DFT results

## rhombohedral nickel subsulfide, S-site Cl, biaxial ε∥ = -3% on (0001), 25% Cl
PW91 results
density of states within about 0.4 eV of the Fermi level: 0.649 states/eV per atom

## Cd₁₀SSe₉ [P1, #1], Se-site As (site 8 of 9), 1 out of 18
LDA results
remark: doubtful: the moment doesn't fit the electron count, so bands are partly filled on this k-mesh
net spin moment of the cell: 0.555 μB
largest spin moment on one atom: 0.253 μB